Simulation summary

Q: What does SevenNet-l3i5+D3(BJ) (machine-learned potential) give for Sb2TeSe4 [C2/m]?
A: The cell volume per atom is 31.5 Å³ per atom.

Q: What does MGGAC give for caesium dihydrogen phosphate (CsH2PO4) [Fdd2, no. 43]?
A: The calculated band gap is 6.45 eV.

Task: estimate the r2SCAN result for Cu2TiF6 [P-31m, no. 162].
Answer: cell volume per atom 11.8 Å³ per atom

Q: What does PET-OMat-S (machine-learned potential) give for Hf2ZrTiS8 [Pm] (remark: doubtful: it includes the strain energy of another functional's geometry)?
A: The formation enthalpy is -1.49 eV atom⁻¹.

Q: What does HSE06 give for a neutral Se vacancy defect in BeZn3SeTe3 [Cm, no. 8] (calculated in a cell of 32 atoms)?
A: The calculated largest energy gap near the Fermi level is 1.960 eV and the calculated energy separation between the highest filled and lowest empty states is 1.960 eV.

Q: What does HSE06 give for La substituting for Nb in monoclinic aluminum orthoniobate [C2/m, no. 12] (1/6 substitution)?
A: The lattice parameter a is 12.35 angstrom, the lattice parameter b is 3.823 angstrom, the length of lattice vector c is 6.448 angstrom, the average of the 6 shortest interatomic distances from the doping site is 2.397 angstrom and the per-atom volume change ΔV/V0 is 3.996 %.

Task: estimate the PBEsol result for the (11-20) In2Ga3AsSb4 surface [R3m, no. 160] (film thickness 6.6 Å).
Answer: surface formation energy 0.53 J/m²

Q: What does HSE06 give for a neutral Ni antisite on the S site (next to 3 Co and 1 Ni) in Co5NiS8 [I-4m2, no. 119] (calculated in a cell of 28 atoms)?
A: The density of states N(E) averaged over approximately EF ± 0.4 eV is 0.384 states/eV per atom.

Task: estimate the PBEsol result for CaMgHg2Al2 [C2/m, no. 12].
Answer: density of states N(E) averaged over approximately EF ± 0.4 eV 0.371 states/eV per atom

Q: What does r2SCAN give for V3Zn3Al [P6_3/m, no. 176]?
A: The lattice parameter a is 7.117 angstrom, the length of lattice vector c is 4.382 angstrom, the density is 6.495 g/cm³, the mean nearest-neighbour (NN) spacing is 2.647 angstrom and the shortest interatomic distance is 2.610 angstrom.

Q: What does PBEsol give for Cd substituting for Al (site 3 of 3) in Sc2InAl3N6 [Pmm2] (1 in 12)?
A: The substitution energy E_sub is 5.50 eV.

Task: estimate the r2SCAN result for CdMo11Ir4 [P1, no. 1] (intermediate pair configuration).
Answer: minimum Cd–Cd separation 4.679 angstrom

Q: What does LDA give for a neutral Ga vacancy defect (site 3 of 4) in Ga4Al2N5P [Cm, no. 8] (calculated in a cell of 36 atoms)?
A: The maximum site-projected spin moment is 0.399 μ_B.

Task: estimate the HSE06 result for the (100) TaAsO5 surface [P4/n, no. 85] (film thickness 13.3 Å).
Answer: calculated band gap 4.39 eV

Q: What does SCAN+rVV10 give for a neutral Ge antisite on the Ni site (13-fold site) in dinickel germanide (Ni2Ge) [P-62m, no. 189] (calculated in a cell of 27 atoms)?
A: The density of states N(E) averaged over approximately EF ± 0.4 eV is 0.305 states/eV per atom.

Task: estimate the HSE06 result for Zr10Ga3Bi3 [P-62m, no. 189].
Answer: density of states N(E) averaged over approximately EF ± 0.4 eV 0.451 states/eV per atom

Q: What does r2SCAN give for MgPd7Te2 [I4/mmm]?
A: The density of states N(E) averaged over approximately EF ± 0.4 eV is 0.440 states/eV per atom.

Q: What does r2SCAN give for Ca2Ag4Sn3Ge [Amm2, no. 38]?
A: The density is 6.638 g/cm³, the mean nearest-neighbour (NN) spacing is 2.807 angstrom, the lattice parameter a is 6.401 angstrom, the lattice parameter b is 6.340 angstrom, the length of lattice vector c is 11.60 angstrom and the average distance d_avg from Ge to the 5 nearest atoms is 2.625 angstrom.

Task: estimate the PET-MAD-S 1.6 (machine-learned potential) result for Ta3Ag2 [I4/mmm].
Answer: cell volume per atom 17.5 Å³ per atom

Q: What does PBEsol give for the (110) surface of In2S3 [Imm2] (11.2 Å film)?
A: The surface formation energy is 0.43 J/m².

Task: estimate the r2SCANh result for InAlGa3Sb5 [Cm, no. 8].
Answer: strong optical absorption onset E_onset at 10 μm⁻¹ 2.013 eV, reflectance at 589 nm 41.37 %, index of refraction at 589 nm 4.510, index of refraction at 193 nm 0.967 and 193 nm extinction coefficient 2.519

Q: What does PBEsol give for the (10-10) NbCo surface [P6_3/mmc, no. 194] (film thickness 12.9 Å)?
A: The mean nearest-neighbour (NN) spacing is 2.438 angstrom, the film thickness t from the outermost nuclear positions is 11.44 angstrom and the shortest interatomic distance is 2.162 angstrom.

Q: What does r2SCAN give for a neutral Rh vacancy defect in Mn2RhGa [F-43m, no. 216] (32-atom cell, μi = μi(pure element)) (remark: not the ground state; doubtful: it includes the strain energy of another functional's geometry)?
A: The formation energy E_f is 2.89 eV.

Q: What does PBEsol give for RbHgBiBr6 [P312, no. 149] (remark: doubtful)?
A: The mh* (harmonic average over directions) is 2.869 m_0.

Task: estimate the OFR2 result for V12Mo2SiGe [Fm-3, no. 202].
Answer: formation enthalpy -0.20 eV atom⁻¹

Q: What does PET-OMat-S (machine-learned potential) give for Ti5C4N [Immm]?
A: The formation enthalpy is -1.08 eV atom⁻¹.

Task: estimate the PBEsol+SOC result for BaMnZnF6 [P312, no. 149].
Answer: maximum site-projected spin moment 4.546 μ_B and maximum on-site orbital magnetic moment (absolute value) 0.000 μ_B

Q: What does r2SCAN+D3(BJ) give for Mo3ReS6Se2 [Pmm2, no. 25]?
A: The lattice parameter a is 3.214 angstrom, the lattice parameter b is 12.45 angstrom and the length of lattice vector c is 5.563 angstrom.

Q: What does PBEsol+D3(BJ) give for Sb substituting for Cd in Cd2ZnO3 [Imm2, no. 44] (1/10 substitution)?
A: The calculated largest energy gap near the Fermi level is 0.763 eV and the calculated energy separation between the highest filled and lowest empty states is 0.000 eV.

Task: estimate the r2SCAN result for a neutral Ti vacancy in HfWTi2O8 [C222] (36-atom cell).
Answer: mean outward relaxation of the nearest neighbours around the defect 0.199 angstrom and largest displacement magnitude among host-lattice atoms 0.358 angstrom

Task: estimate the PBEsol result for the (001) surface of VPd2NiGe2 [P21/m] (14.4 Å film).
Answer: work function φ 4.42 eV

Q: What does r2SCAN give for Zn substituting for Al in Ba2AlSbO6 [Fm-3m, no. 225] (1/4 substitution)?
A: The lattice parameter a is 8.029 angstrom, the average of the 6 shortest interatomic distances from the doping site is 2.079 angstrom and the per-atom volume change ΔV/V0 is 2.333 %.